Compound & Space group & Functional & Result & observed \\
\hline
Al$_2$InN$_3$ & Cmc2$_1$, orthorhombic & DFT-r2SCAN & computed electronic band gap 2.29 eV & - \\
C-type Lu$_2$O$_3$ & - & DFT-r2SCAN & formation energy -3.86 eV per atom & formation enthalpy = -1879 kJ/mol, or -3.894 eV/atom (C-type (bcc), 298.15 K) \\